Ba2InO11V3 in #14; r2SCAN; energy spacing of the two uppermost valence bands 0.00 eV